First-principles data

Formula	Symmetry	Theory	Result
VPt12Zn3	No. 123	PET-OMat-S (machine-learned potential)	C44 90.41 GPa; Poisson's ratio (Voigt–Reuss–Hill average) 0.347
Rh3Ni	Pm-3m	PBEsol	C44 178.2 GPa; maximum local spin moment 0.803 Bohr magnetons; Poisson's ratio (Voigt–Reuss–Hill average) 0.276; longitudinal wave velocity of the polycrystalline aggregate 6.233 km/s; transverse sound velocity vt of the polycrystalline aggregate 3.469 km/s; θD from the mean sound velocity 490.5 K